Crystal; Case; Functional; Remark; Removal energy of the most easily removed site found, with surface species providing any ligands [eV]
Si(111)(2×2) + 5.2 Br/nm², adsorbed on the bare adatom–rest-atom surface; removal of one surface atom as SiBr2(g), in-plane supercell area: 1.53 nm2; RPBE//r2SCAN+rVV10; "not checked against measurements; a rebuilt layer, which a real surface needn't reach; an upper bound"; 2.19
initially bare Ta(110), after adsorbing 4.3 O per nm²; removal of one surface atom as TaO2(g), 0.92 nm² cell; rev-vdW-DF2//r2SCAN+rVV10; "not checked against measurements; an upper bound"; 9.35
ruthenium (101̄0) surface, bare before adsorption, with 8.7 × 10¹⁴ F atoms/cm² adsorbed; removal of one surface atom as Ru(g), in-plane supercell area: 0.92 nm2; r2SCAN+rVV10; "not checked against measurements; an upper bound; its electronic state is in doubt; r2SCAN+rVV10's magnetism here may be an artefact"; 7.26
iridium (111) surface, bare before adsorption, with 3.9 × 10¹⁴ O atoms/cm² adsorbed; removal of one surface atom as Ir(g), in-plane supercell area: 0.76 nm2; rev-vdW-DF2//r2SCAN+rVV10; "not checked against measurements; an upper bound"; 8.84
rearranged form of amorphous Si3N4 with F and NH, after adsorbing 6.9 HF per nm²; removal of one surface atom as NH3(g), 1.16 nm² cell; rev-vdW-DF2//r2SCAN+rVV10; "not checked against measurements; a rebuilt layer, which a real surface needn't reach; an upper bound; one patch of a glass that a learned potential made"; 0.50
initially bare α-quartz SiO2(0001), closed by siloxane bridges, after replacing 2.8 O per nm² by 2 Cl each; removal of one surface atom as SiCl4(g), 1.44 nm² cell; rev-vdW-DF2//r2SCAN+rVV10; "not checked against measurements; a rebuilt layer, which a real surface needn't reach; an upper bound"; 8.44
initially bare TaN(100) in its cubic phase, after O-for-N substitution of 10.4 N per nm² at 2 O per N; removal of one surface atom as TaO2(g), in-plane supercell area: 0.77 nm2; r2SCAN+rVV10; "not checked against measurements; a rebuilt layer, which a real surface needn't reach; an upper bound; r2SCAN+rVV10's magnetism here may be an artefact; the slab may be too thin; the starting surface has a lower form"; 7.15
N/InP(110) with 2.7 N atoms nm⁻² adsorbed on the originally clean surface; removal of one surface atom as In(g), in-plane supercell area: 1.47 nm2; HSE06//r2SCAN+rVV10; "not checked against measurements; a rebuilt layer, which a real surface needn't reach; an upper bound"; 3.68
palladium (111) surface, bare before adsorption, with 3.8 × 10¹⁴ O atoms/cm² adsorbed; removal of one surface atom as Pd(g), in-plane supercell area: 0.79 nm2; r2SCAN+rVV10; "not checked against measurements; an upper bound; its electronic state is in doubt; r2SCAN+rVV10's magnetism here may be an artefact"; 5.75
F/GaAs(110) with 22.2 F atoms nm⁻² adsorbed on the originally clean surface; removal of one surface atom as GaF3(g), in-plane supercell area: 1.35 nm2; rev-vdW-DF2//r2SCAN+rVV10; "not checked against measurements; a rebuilt layer, which a real surface needn't reach; an upper bound"; 2.52
initially bare Si0.5Ge0.5(100), with buckled dimers (p(2×2)), after adsorbing 6.5 H per nm²; removal of one surface atom as GeH4(g), 1.23 nm² cell; r2SCAN+rVV10; "not checked against measurements; an upper bound; one random arrangement of the alloy"; 5.36
otherwise bare NiSi(010) slab (Pnma, with b the smallest lattice parameter) carrying 0.9 S adatoms per nm²; removal of one surface atom as SiS(g), in-plane supercell area: 1.13 nm2; rev-vdW-DF2//r2SCAN+rVV10; "not checked against measurements; a rebuilt layer, which a real surface needn't reach; an upper bound; the starting surface has a lower form"; 4.39